Computed values

r²SCAN gives Ga1 H6 N1 (space group R3m) a principal EFG component Vzz at Ga of 16.76 10²¹ V/m², a field-gradient asymmetry (Vxx − Vyy)/Vzz at the Ga nucleus of 0.00, a ⁶⁹Ga NQR frequency of 34.66 MHz and a ⁶⁹Ga quadrupole coupling constant of 69.31 MHz.